DFT results

Sc2VO5 (#82), Sb_{V} (4-fold site), 1 in every 5 substituted; TASK; total spin magnetic moment of the cell: 5 μB; maximum atom-resolved spin moment: 1.323 μB
ScCo (#221), Al_{Co}, 1 in every 16 substituted; PBEsol+SOC (remark: doubtful: the moment doesn't fit the electron count, so bands are partly filled on this k-mesh); total spin magnetic moment of the cell: 2.543 μB; maximum atom-resolved spin moment: 0.561 μB; largest orbital moment magnitude on any atom: 0.030 μB
MnB2GeO6 (#148), Cd_{B}, 1 in every 8 substituted; DFT (PBEsol); total spin magnetic moment of the cell: 19 μB; maximum atom-resolved spin moment: 4.334 μB
ordered Cs0.4Li0.6Br (#12), Se_{Br} (4-fold site), 1 in every 15 substituted; DFT (PBEsol); total spin magnetic moment of the cell: 1 μB; maximum atom-resolved spin moment: 0.304 μB